individual Zn adatom at the Au(111) B-step with triangular microfacets | transition-state theory on PBEsol with r²SCAN+rVV10's prefactor (remark: the same calculation in r2SCAN+rVV10 missed its lab check on barriers) | periphery-diffusion hopping rate per path along the foot of the step at 25 °C: 5e+09 s⁻¹ | periphery-diffusion hopping rate per path along the foot of the step at 100 °C: 1.6e+10 s⁻¹ | periphery-diffusion hopping rate per path along the foot of the step at 250 °C: 6.4e+10 s⁻¹
individual Fe adatom at the Ti(0001) B-step with triangular microfacets | transition-state theory on RPBE with PBEsol's prefactor (remark: the same calculation in r2SCAN+rVV10 missed its lab check on barriers; the adatom is metastable, as it's lower once it enters or rearranges the surface; functionals disagree on its spin; the prefactor is assumed, and may be tenfold off; only a scale, as the barrier is under 3 kT) | periphery-diffusion hopping rate per path along the foot of the step at 400 °C: 1.6e+11 s⁻¹
isolated Cu adatom at a close-packed step edge of Ni(100) | transition-state theory on r²SCAN+rVV10 with RPBE's prefactor (remark: this method missed its lab check on barriers) | periphery-diffusion hopping rate per path along the foot of the step at 25 °C: 550000 s⁻¹ | periphery-diffusion hopping rate per path along the foot of the step at 100 °C: 1.3e+07 s⁻¹ | periphery-diffusion hopping rate per path along the foot of the step at 250 °C: 4.7e+08 s⁻¹ | periphery-diffusion hopping rate per path along the foot of the step at 400 °C: 3.4e+09 s⁻¹
isolated Mg adatom at a close-packed step edge of Al(100) | transition-state theory on RPBE with r²SCAN+rVV10's prefactor (remark: the same calculation in r2SCAN+rVV10 missed its lab check on barriers) | periphery-diffusion hopping rate per path along the foot of the step at 25 °C: 3.2e+09 s⁻¹ | periphery-diffusion hopping rate per path along the foot of the step at 100 °C: 1.4e+10 s⁻¹ | periphery-diffusion hopping rate per path along the foot of the step at 250 °C: 7.2e+10 s⁻¹ | periphery-diffusion hopping rate per path along the foot of the step at 400 °C: 1.8e+11 s⁻¹